Simulation summary

Calculations on a Zr atom (bonded to 6 O at 1.96 to 2.24 Å; 2.5 Å from the defect's centre; 0.7 Å into the amorphous ZrO2 from the interface) at an O vacancy (charge +2; 0.9 Å into the amorphous Al2O3 from the interface) in a stack of amorphous Al2O3 with an amorphous ZrO2 overlayer with PBEsol ΔSCF on HSE06 geometries (remark: atoms' shifts narrowly missed their lab check; one small model of the interface; includes a wider rearrangement of the stack; atoms move off their sites) yield a core-level Zr 3d binding-energy shift (relative to the same atom without the defect) of -0.08 eV, an initial-state part of the Zr 3d shift (relative to the same atom without the defect) of -0.16 eV and a final-state (screening) part of the Zr 3d shift (relative to the same atom without the defect) of 0.08 eV.

Calculations on a Zr atom (bonded to 6 O at 1.92 to 2.25 Å; 2.2 Å from the defect's centre; 4.7 Å into the amorphous Hf0.5Zr0.5O2 from the other interface) at an O vacancy (charge +2; 5.6 Å into the amorphous Hf0.5Zr0.5O2 from the interface) in a stack of amorphous SiO2 with an amorphous Hf0.5Zr0.5O2 overlayer with PBEsol ΔSCF on HSE06 geometries (remark: atoms' shifts narrowly missed their lab check; one small model of the interface; includes a wider rearrangement of the stack) yield a core-level Zr 3d binding-energy shift (relative to the same atom without the defect) of 0.44 eV, an initial-state part of the Zr 3d shift (relative to the same atom without the defect) of 0.47 eV and a final-state (screening) part of the Zr 3d shift (relative to the same atom without the defect) of -0.03 eV.